Calculated properties

Calculations on Bi3Zr4AsSe4 (Cm) with OFR2 (remark: doubtful: it includes the strain energy of another functional's geometry) yield an enthalpy of formation of -0.9 eV/atom. Calculations on ordered AlAs0.5Sb0.5 (P3m1) with PET-OMAD-S (machine-learned potential) yield an enthalpy of formation of -0.2 eV/atom.